Calculations on K2Na2BaSb2 (R-3m) (element: Ba) with r2SCAN+rVV10, harmonic yield a 1D u_rms(Ba) at 298 K (r2SCAN+rVV10) of 0.180 Å. Calculations on BaCdSbH (P4/nmm) with r2SCAN+rVV10, harmonic yield a 1D u_rms(Ba) at 298 K (r2SCAN+rVV10) of 0.118 Å.